Calculated properties

We ran GGA-PBE on ordered WGe₀.₆Si₁.₄ [Fmm2] (+2% uniaxial strain along [100]) and found that its d_max from Ge to its first coordination shell is 2.728 Å and its average transverse strain is -0.264 %.